Computed values

Al₂SeS [R3m, rhombohedral] was studied in MACE-MPA-0+D3(BJ) (machine-learned potential), where its formation enthalpy equals -0.77 eV/atom.
In₄As₃Sb [Amm2, orthorhombic] ((001) in-plane biaxial strain of -3%) was studied in DFT-PBEsol, where its longest As–neighbour distance in the first coordination sphere equals 2.661 Å and its perpendicular strain ε⊥ along the (001) normal equals 3.263 %.